Simulation summary

amorphous In2O3, O atom (bonded to 4 In; 3.98 Å from the defect) at an O vacancy (charge +2; the missing O was bonded to 3 In; nearest metals In at 2.5 Å, In at 2.7 Å, In at 2.8 Å, In at 2.9 Å and In at 3.6 Å); HSE06 on r2SCAN geometries (remark: such values missed their lab check; a learned potential made the glass); quadrupole coupling C_Q of ¹⁷O: 2.03 MHz
NH3* on Al-terminated γ-TiAl(110), surface cell area 1.37 nm²; harmonic free energies on optB88-vdW//rev-vdW-DF2 (remark: not checked against measurements; rough, and ignores reactions); equilibrium coverage (200 °C, under 10 Pa of NH3): 0.0 per nm²; equilibrium coverage (300 °C, under 10 Pa of NH3): 0.0 per nm²; equilibrium coverage (400 °C, under 10 Pa of NH3): 0.0 per nm²
zinc-blende GaP (F-43m), Ru on Ga's site, net spin 0 μB at charge +1 and 1 μB at charge 0; HSE (remark: from an extrapolated curve; such barriers missed their lab check, and real ones can be far lower); classical capture barrier from the configuration-coordinate curves (electron capture at charge +1): 1.68 eV
substrate-free (-201) film of beta-Ga2O3 (C2/m) made up of 6 cationic layers, planes indexed in a 12.2 × 3.0 × 5.8 Å lattice, (2×1) surface mesh, loading of 2 HF/45 Å² on each face; one-shot HSE06 on r2SCAN+rVV10 orbitals and geometries (remark: not checked against measurements); surface energy (mean of both faces, relative to the crystal and free HF at 0 K): -0.19 J/m²; energy relative to the bulk β (C2/m) phase and free HF at 0 K: -45.2 meV per cation; energy change from the bare film (per HF taken up, negative if favorable): -1.595 eV
α-cristobalite SiO2(101) with 4.9 single silanols per nm², C atom (in C9H23HfN3; bonded to 3 H and N; C-N 1.46 Å) of the adsorbed product of the step O-Hf(NEtMe)3* + H → O-Hf(NEtMe)2(NMeCHMe)* + H2 (earlier: Hf(NEtMe)4 binds at O-H and loses NEtMe as HNEtMe), coverage 0.61 per nm²; PBEsol ΔSCF on r2SCAN+rVV10 geometries (remark: not checked against measurements; the product may have lower forms); core-level C 1s binding-energy shift (relative to C bonded to 3 H and N in gaseous Hf(NEtMe)4): 0.47 eV
the reaction CH3O* → HCHO* + H* on N/Ti-terminated TiN(100); r2SCAN+rVV10//rev-vdW-DF2 (remark: the same calculation in rev-vdW-DF2 missed its lab check); activation barrier from the adsorbed reactant: 1.72 eV
S-adsorbed Mo(100) (θ = 2.5 S/nm², initially adsorbate-free surface), reaction S(g) → S(surface), 0.79 nm² surface cell; r2SCAN+rVV10 (remark: this method missed its lab check; r2SCAN+rVV10's magnetism here may be an artefact); mean reaction energy (from zero up to this coverage): -6.99 eV
InP, P-site Si, total magnetization (μB): 1 for q = 0, 0 for q = -1; r²SCAN (remark: depends on the cell's size; such barriers missed their lab check, and real ones can be far lower); Marcus capture barrier (hole capture at charge -1): 0.01 eV
ZrO2 doped with 12.5% Mo (cation-site basis) in the polar orthorhombic Pca2_1 phase, with 6.25% cation vacancies (cation-site basis) as charge compensation, zero stress, single Zr26Mo4O64 SQS, homogeneous polarization switching via Pbcm, O ions crossing the cation planes; HSE06 on r2SCAN+rVV10 geometries (remark: not checked against measurements); switching barrier: 175.2 meV per formula unit
AlMeCl2 adsorbed on Ru(0001), with a quarter layer of O in hcp hollows (2×2), non-dissociative adsorption, θ = 0.99 nm⁻²; rev-vdW-DF2; shortest bond from adsorbate Al to surface O: 1.78 Å
Al(N(CH3)2)F adsorbed on Al-terminated RuAl(100); RPBE//rev-vdW-DF2 (remark: the same calculation in rev-vdW-DF2 missed its lab check); formation energy (against Al(s), CH4(g), NH3(g), HF(g) and H2(g)): 0.19 eV
bare NiAl(110) surface, surface Al atom (bonded to 6 Ni and 3 Al, and to O and C of the adsorbate; 0.1 Å above the adsorbate-free surface's top heavy atom; one of 2 alike) beside intact adsorbed Mo(CO)6, 1.08 nm⁻² coverage; PBEsol ΔSCF on r2SCAN+rVV10 geometries (remark: its lab check passed, but had no case like this; at best metastable, as a reacted form is lower); core-level Al 2p3/2 binding-energy shift (relative to the substrate's own line): 0.54 eV
polar orthorhombic (Pca21) ZrO2 with Sr on 6.25% of the cation sites and compensating vacancies on 3.12% of the O sites, with the dopants filling adjacent cation planes in turn, normal to the polar phase's b axis, stress-free, Zr30Sr2O62 cell; r2SCAN+rVV10; mean Born effective charge of Sr: 2.62 e; mean Born effective charge of Zr: 5.31 e; mean Born effective charge of O: -2.65 e
amorphous InGaZnO4 with a surface OH density of 6.9 nm⁻², reaction O-H* + SiHCl3 → O-SiHCl2* + HCl (first ligand exchange), 1.16 nm² supercell; RPBE//r2SCAN+rVV10 (remark: r2SCAN+rVV10 missed its lab check on barriers; a higher saddle may lie on the way; one patch of a glass that a learned potential made; other bonds change too); activation barrier (from the adsorbed state): -0.50 eV; overall barrier (largest rise from any state to a later one, desorption included): 0.66 eV
isolated neutral P–Bi atom pair, lowest-energy electronic solution found, vs. two non-interacting atoms; scalar-relativistic MP2 (remark: not checked against measurements); interaction energy (0.5 Å apart): 1831.6 eV; interaction energy (0.6 Å apart): 1047.4 eV; interaction energy (0.7 Å apart): 631.6 eV; interaction energy (0.8 Å apart): 386.4 eV; interaction energy (0.9 Å apart): 241.2 eV
the aqueous cleavage of the Si-N bond of Si(OSi(OH)3)(OH)2-NHSiH3 (a cluster model of nitride with silica on it) by water (helped by H3PO4), 3 further explicit waters, etchant at 1 mol/L, associative path; B3LYP-D4/C-PCM (remark: this method missed its lab check; ωB97M-V's Si-N barriers are far below those from measured etch rates); Gibbs energy rise at 25 °C (between the two points that set ωB97M-V's barrier): 21.7 kJ/mol
the aqueous cleavage of the Si-O bond of SiF3-OAs(OH)2 (a cluster model of arsenic-doped oxide) by H3PO4, 3 further explicit waters, etchant at 1 mol/L, associative path; B3LYP-D4/C-PCM (remark: this method missed its lab check); Gibbs energy rise at 25 °C (between the two points that set ωB97M-V's barrier): 34.0 kJ/mol
gas-phase dissociation IrMe(CO)4 → Ir(CO)4 + CH3; PBE0-D3(BJ)//ωB97X-D3(BJ) (remark: not checked against measurements); bond dissociation energy at 0 K: 2.21 eV
amorphous HfO2 with 6.7 OH per nm², reaction O-H* + Ti(NMe2)4 → O-Ti(NMe2)3* + HNMe2 (Ti(NMe2)4 = tetrakis(dimethylamido)titanium), 1.19 nm² cell; optB88-vdW//r2SCAN+rVV10 (remark: r2SCAN+rVV10 missed its lab check on barriers; one patch of a glass that a learned potential made; other bonds change too); transition-state energy (relative to the separated reactants): -1.56 eV
the gas-phase ligand exchange Ir(MeCp)(chd) + AlCl3 → Ir(chd)Cl + Al(MeCp)Cl2, chd: 1,3-cyclohexadiene; ωB97X-D3(BJ); transition-state entropy at 298 K and 1 bar (relative to the separated reactants, singlet path, step 1 of 2): -187.8 J/(mol K); zero-point contribution to the transition-state enthalpy (relative to the separated reactants, singlet path, step 1 of 2): 1.1 kJ/mol
3C-SiC (F-43m), Ru on C's site; r²SCAN (remark: the spin is unsure); unpaired electrons (charge +2): 2; unpaired electrons (charge 0): 0.0; local moment on the Ru atom (charge +2, in its PAW sphere): 1.31 μB
wurtzite GaN (P63mc), Sn on Ga's site next to a vacancy of N, net spin 0 μB at charge +2 and 1 μB at charge +1; HISS (remark: such values missed their lab check); emission width at 0 K (hole capture at charge +1): 0.41 eV
Si(100)-(2×1), with one Cl on each dimer atom, F atom (bonded to Si of the surface; F-surface Si 1.64 Å) of reacted F2 (split into 2 × F (on Si)), coverage 0.85 per nm²; r2SCAN ΔSCF on r2SCAN+rVV10 geometries (remark: not checked against measurements; other products may be lower); core-level F 1s binding-energy shift (relative to F bonded to F in gaseous F2): -4.94 eV; initial-state part of the F 1s shift (relative to F bonded to F in gaseous F2): -1.36 eV; final-state (screening) part of the F 1s shift (relative to F bonded to F in gaseous F2): -3.58 eV
the reactant complex of the gas-phase protolysis Rh(acac)3 + HCl → Rh(acac)2Cl + Hacac, singlet; Hacac: acetylacetone (enol), acac: acetylacetonate; ωB97X-D3(BJ); Rh-O distance (bond that the reaction breaks): 2.00 Å; Rh-O Mayer bond order (bond that the reaction breaks): 1.00; H-Cl distance (bond that the reaction breaks): 1.31 Å; H-Cl Mayer bond order (bond that the reaction breaks): 0.91; Rh-Cl distance (bond that the reaction forms): 4.41 Å; Rh-Cl Mayer bond order (bond that the reaction forms): 0.00
H-terminated Si(001)-(2×1) with nonrebonded SB steps, reaction Cl(g) + H* → HCl(g) (abstraction by a radical) at a surface Si atom at a step's edge, 4.73 nm² surface cell; HSE06-D3(BJ)//r2SCAN+rVV10 with a ωB97M-V cluster correction (remark: r2SCAN+rVV10 missed its lab check on barriers; a barrierless path may exist; other bonds change too); transition-state energy (relative to the separated reactants): -0.54 eV; reverse barrier (from the adsorbed products): 0.65 eV
(010) face of orthorhombic NiSi (Pnma, b shortest), initially bare, with fluorine adsorbed at an areal density of 0.9 atoms nm⁻², reaction F(g) → F(surface), 1.13 nm² surface cell; r2SCAN+rVV10 (remark: not checked against measurements; a rebuilt layer, which a real surface needn't reach; the starting surface has a lower form); mean reaction energy (from zero up to this coverage): -5.57 eV
a-Si3N4 surface bearing 4.3 NH2 groups and 4.3 NH groups per nm², reaction N-H* + Hf(NMe2)4 → N-Hf(NMe2)3* + HNMe2 (Hf(NMe2)4 = tetrakis(dimethylamido)hafnium) at a full inhibitor layer of butylamine (bound by BuNH2 → C4H11N*; 1.7 per nm²), 1.16 nm² supercell; rev-vdW-DF2//r2SCAN+rVV10 (remark: not checked against measurements; its edge-sharing tetrahedra may be unusually reactive; one patch of a glass that a learned potential made; the reference layer relaxed to a lower form; the slab has a lower form); transition-state energy (relative to the separated reactants): -0.48 eV; activation barrier (from the adsorbed state): 0.42 eV; shift of the transition-state energy by the inhibitor (inhibited less uninhibited surface, each at its best site): 0.16 eV; reaction energy (from the separated reactants to the adsorbed products): -1.12 eV; reaction energy (from the separated reactants to the separated products): -0.84 eV
gaseous CHCCHCCHCHO, 10 Pa diluted in 100 Pa N2; unimolecular rate theory on ωB97M-V//PBE0-D3(BJ) (remark: this method missed its lab check on main-group rates; faster routes may be missing); log10 of an upper bound on the total one-step unimolecular decomposition rate in s⁻¹ (100 °C): -22.3; log10 of an upper bound on the total one-step unimolecular decomposition rate in s⁻¹ (200 °C): -13.5; log10 of an upper bound on the total one-step unimolecular decomposition rate in s⁻¹ (300 °C): -7.8; log10 of an upper bound on the total one-step unimolecular decomposition rate in s⁻¹ (400 °C): -3.9; temperature at which an upper bound on the total one-step unimolecular decomposition rate reaches 0.01 s⁻¹: 460 °C
pre-reaction complex of the gas-phase reaction HfCl4 + Si(OSiH3)3 → HfCl3 + SiCl(OSiH3)3, doublet; second reactant: a molecular model of an E′ centre, which is a threefold Si with an unpaired electron; surface modeled: silica; ωB97X-D3(BJ); entropy at 298 K and 1 bar relative to the separated reactants: -201.3 J/(mol K); Hf-Si distance (additional bond between the two reactants): 3.08 Å; Hf-Si Mayer bond order (additional bond between the two reactants): 0.19; Hf-O distance (additional bond between the two reactants): 2.29 Å; Hf-O Mayer bond order (additional bond between the two reactants): 0.31; total Hirshfeld charge on the first reactant's atoms: -0.09 e
vapor-phase conversion of AlCl3 and Zn(C2H5)2 into Al(C2H5)Cl2 and Zn(C2H5)Cl by exchange of ligands; ωB97X-D3(BJ); Al-Cl distance (reacting bond in the first reactant): 2.07 Å; Al-Cl Mayer bond order (reacting bond in the first reactant): 1.27; Hirshfeld charge on the Al in the first reactant: 0.54 e; Zn-C distance (reacting bond in the second reactant): 1.96 Å; Zn-C Mayer bond order (reacting bond in the second reactant): 0.97; Hirshfeld charge on the Zn in the second reactant: 0.48 e
gas-phase dissociative electron attachment e⁻ + As(OEt)2 → As(OEt)⁻ + OEt; r2SCAN-D4//ωB97X-D3(BJ) (remark: not checked against measurements; a structure keeps a stray imaginary mode); thermochemical threshold energy at 0 K: 1.99 eV
amorphous In-Ga-Zn oxide (In:Ga:Zn = 4:2:3), 11 O atoms (those within 4 Å of the defect) at interstitial H (charge -1; as H on metal; nearest metals Ga at 1.6 Å, Zn at 2.0 Å, In at 2.7 Å, Zn at 3.0 Å and Zn at 3.3 Å); r²SCAN (remark: not checked against measurements; a learned potential made the glass; usually not the lowest form at this charge; without the cell's charged background, about 0.2 eV higher per unit of positive charge); mean initial-state O 1s binding-energy shift (relative to the same atoms without the defect): -0.26 eV